First-principles data

the product complex of the gas-phase protolysis Rh(EtCp)(chd) + HCl → Rh(chd)Cl + EtCpH (singlet; EtCpH: 1-ethylcyclopentadiene, chd: 1,3-cyclohexadiene) was studied in PBE0-D3(BJ)//ωB97X-D3(BJ) (remark: not checked against measurements), where its relative enthalpy at 298 K (vs. separated reactants) equals -17.8 kJ mol⁻¹. Within PW6B95-D3(BJ)//ωB97X-D3(BJ), the product complex for the gas-phase protonolysis reaction MoH<sub>2</sub>Cl<sub>2</sub> + H<sub>2</sub> → MoH<sub>3</sub>Cl + HCl (triplet) (remark: not checked against measurements) is found to have a relative enthalpy at 298 K (vs. separated reactants) of 106.3 kJ mol⁻¹. Within PW6B95-D3(BJ)//ωB97X-D3(BJ), the reactant complex of the gas-phase protolysis Ru(NH2)Cl3 + NH3 → Ru(NH2)2Cl2 + HCl (singlet) (remark: not checked against measurements) is found to have a relative enthalpy at 298 K (vs. separated reactants) of -126.2 kJ mol⁻¹. Within ωB97M-V//ωB97X-D3(BJ), the prereaction complex for gas-phase formation of WO<sub>2</sub>(NH<sub>2</sub>)<sub>2</sub> and HCl from WO<sub>2</sub>(NH<sub>2</sub>)Cl and NH<sub>3</sub> by protonolysis (singlet) (remark: not checked against measurements) is found to have a relative enthalpy at 298 K (vs. separated reactants) of -65.7 kJ mol⁻¹.